{"compound": "monoclinic Hf0.5Zr0.5O2, space group P21/c, doped with scandium (6.25% of cation sites) and containing 1.56% compensating oxygen vacancies", "system": "Hf15Zr15Sc2O63 SQS supercell, one configuration, matched to the polar phase's (001) plane at +1% biaxial strain, own lowest-energy orientation", "method": "r²SCAN+rVV10", "effective coordination number of Sc": 6.2, "mean bond length of Sc [Å]": 2.137, "effective coordination number of Hf": 6.7, "mean bond length of Hf [Å]": 2.132, "effective coordination number of Zr": 6.7, "mean bond length of Zr [Å]": 2.144}